1. Ti6AuGa5 [Immm], Sc substituting for Ti (next to 2 Au, 6 Ga and 4 Ti), 1 in 18: hybrid DFT (HSE06) density of states within about 0.4 eV of the Fermi level 0.589 states/eV per atom
2. Au$_{7}$Cd$_{2}$Ag [No. 8]: DFT (r2SCAN) density of states within about 0.4 eV of the Fermi level 0.276 states/eV per atom, energy of mixing from Au7Ag3 and Au7Cd3 in the C2/m structure -8.303 meV/atom
3. CuRh$_{2}$Sn$_{2}$ [No. 51]: DFT-PBEsol density of states within about 0.4 eV of the Fermi level 0.479 states/eV per atom
4. TiNbSi [P31m]: HISS density of states within about 0.4 eV of the Fermi level 0.473 states/eV per atom
5. YRh$_{2}$Sn [No. 123], zinc dopant on a tin site (Zn$_\text{Sn}$), 1 out of 8: DFT-PBEsol density of states within about 0.4 eV of the Fermi level 0.494 states/eV per atom
6. TiPtSe$_{3}$Te [No. 156]: rVV10 density of states within about 0.4 eV of the Fermi level 0.532 states/eV per atom
7. SnGe$_{2}$ [No. 141], aluminum dopant on a tin site (Al$_\text{Sn}$), 1 out of 10: N12 density of states within about 0.4 eV of the Fermi level 0.164 states/eV per atom
8. Rb$_{2}$NaHgF$_{6}$ [No. 87], cesium dopant on a rubidium site (Cs$_\text{Rb}$), doped with 25% cesium: DFT (r2SCAN) (remark: doubtful: the average over energy may be far from the value at the Fermi level itself, and can even change the other way) density of states within about 0.4 eV of the Fermi level 0.479 states/eV per atom
9. Ge$_{3}$C$_{2}$ [No. 44], neutral hydrogen at an interstitial site (H$_\text{i}$), calculated in a cell of 30 atoms: DFT (LDA) density of states within about 0.4 eV of the Fermi level 0.084 states/eV per atom
10. Ta4Pt5Zn [P4/mmm], Pd substituting for Pt (site 1 of 3), 20% Pd: r²SCAN+SOC density of states within about 0.4 eV of the Fermi level 0.505 states/eV per atom
11. Ba$_{3}$Zr$_{2}$TaO$_{9}$ [No. 164], chlorine dopant on an oxygen site (Cl$_\text{O}$) (next to 2 Zr), 1 out of 18: rev-vdW-DF2 density of states within about 0.4 eV of the Fermi level 0.219 states/eV per atom
12. Pt$_{3}$In$_{2}$ [No. 194], iron dopant on an indium site (Fe$_\text{In}$) (site 3 of 3), 1 out of 16: HSEsol density of states within about 0.4 eV of the Fermi level 0.176 states/eV per atom, spin polarisation near the Fermi level -4.40 %, net spin moment of the cell 4.576 μB, largest spin moment on one atom 3.911 μB
13. TaCo$_{3}$ [No. 139]: HISS density of states within about 0.4 eV of the Fermi level 0.285 states/eV per atom, spin polarisation near the Fermi level -7.99 %, largest spin moment on one atom 1.877 μB
14. Ti$_{3}$TaAl$_{4}$ [No. 123], silicon dopant on an aluminum site (Si$_\text{Al}$) (next to 4 Al and 8 Ti), 1 out of 16: DFT-PBEsol density of states within about 0.4 eV of the Fermi level 0.745 states/eV per atom
15. Lu3Pd4 [R-3], neutral Lu vacancy, 28-atom cell: HISS density of states within about 0.4 eV of the Fermi level 0.345 states/eV per atom
16. Sr$_{2}$MgAg [No. 225], lanthanum dopant on a strontium site (La$_\text{Sr}$), 1 out of 16: DFT (r2SCAN) density of states within about 0.4 eV of the Fermi level 0.792 states/eV per atom
17. Y$_{5}$CS$_{5}$ [No. 2], neutral native carbon interstitial (C$_\text{i}$), calculated in a cell of 33 atoms: hybrid DFT (HSE06) density of states within about 0.4 eV of the Fermi level 0.116 states/eV per atom
18. Cu$_{2}$Al$_{3}$ [No. 164]: r²SCAN+rVV10 density of states within about 0.4 eV of the Fermi level 0.224 states/eV per atom
19. WHfTe$_{3}$S [No. 8]: hybrid DFT (HSE06) density of states within about 0.4 eV of the Fermi level 0.432 states/eV per atom
20. HfNiAuAl [No. 164], tantalum dopant on a hafnium site (Ta$_\text{Hf}$), 1 out of 8: hybrid DFT (HSE06) density of states within about 0.4 eV of the Fermi level 0.321 states/eV per atom
21. Ca$_{2}$RhZn$_{3}$ [No. 166], neutral zinc vacancy (V$_\text{Zn}$), calculated in a cell of 24 atoms: DFT (r2SCAN) density of states within about 0.4 eV of the Fermi level 0.540 states/eV per atom
22. CoCu$_{6}$Al [No. 123], neutral cobalt vacancy (V$_\text{Co}$), calculated in a cell of 32 atoms: DFT-PBEsol density of states within about 0.4 eV of the Fermi level 0.491 states/eV per atom, spin polarisation near the Fermi level -4.60 %, largest spin moment on one atom 1.342 μB
23. Fe$_{4}$CoNi$_{3}$B$_{4}$ [No. 38]: DFT (r2SCAN) density of states within about 0.4 eV of the Fermi level 0.591 states/eV per atom, spin polarisation near the Fermi level -48.78 %, largest spin moment on one atom 2.425 μB
24. Ta$_{3}$Si$_{2}$ [No. 127], tin dopant on a silicon site (Sn$_\text{Si}$), 1 out of 12: SCAN+rVV10 density of states within about 0.4 eV of the Fermi level 0.486 states/eV per atom